r²SCAN with spin–orbit coupling predicts that CaSiTeO6 (P312, No. 149) has a valence-band spin splitting Δv of 3 meV and a conduction-band spin splitting of 0.00 meV. r²SCAN+rVV10 predicts that RaYAgSe3 (Cmcm, No. 63) has a ΔEf of -1.78 eV atom⁻¹.